DFT results

CPS$_2$Y$_4$ (P2/m) by r2SCAN meta-GGA → ρ × λ (worst axis) 27.2 ×10⁻¹⁶ Ω m²
C$_2$GdTa (R$\bar{3}$m) by r2SCAN meta-GGA → ρ × λ (worst axis) 49.1 ×10⁻¹⁶ Ω m²